Computed values

Formula; Symmetry; Case; Method; Result
In2Ga3N5; I-4m2; -; DFT (PBEsol); elastic Debye temperature 487.5 K
Cd2 Se2 Sn1 Te1; C2/m; -; PET-OMat-S (machine-learned potential); volume 26.8 Å³ per atom
Be3 Hg1 S3 Se1; R3m; -1% uniaxial strain along [11-20]; DD-r²SCANH; calculated band gap 2.55 eV
Li3PTe4; P-43m; -; r2SCAN meta-GGA; calculated smallest direct gap 1.274 eV
Ag1 Te1 Tl1; P-6m2; -; PET-OMat-S (machine-learned potential); lowest optical phonon at the zone centre (negative if imaginary) 24.95 cm⁻¹
Hf1 N4 V3; Pmm2; -; PBEsol+DMFT; "largest lasting moment of a d shell in the paramagnet 0.554 μB; largest instantaneous moment of a d shell 1.753 μB; mass enhancement of the quasiparticles 1.493"
Ge2SSe3; Pm; -; rVV10; volume 22.9 Å³ per atom
As2 Ba1 Cr1 Ni1; I-4m2; at 12 GPa; vdW-DF-cx; "density of states within about 0.2 eV of the Fermi level 0.514 states/eV per atom; spin polarisation near the Fermi level 31.21 %; largest spin moment on one atom 2.010 μB"
Ag1 Sb1 Sn1; Pmc21; -; PET-OMat-S (machine-learned potential); bulk modulus 55 GPa
Al1 Ba1 Cu1 Zn1; R3m; -; HSE03; lowest optical phonon at the zone centre (negative if imaginary) 59.66 cm⁻¹
Br6 Na2 P1 Tl1; R-3; -; MACE-MPA-0 (machine-learned potential); volume 34.7 Å³ per atom
Al1 Mg1 Sc2; Fm-3m; -; PET-OMAD-S (machine-learned potential); "longitudinal speed of sound in a polycrystal 6.205 km/s; transverse speed of sound in a polycrystal 3.611 km/s; elastic Debye temperature 437.3 K"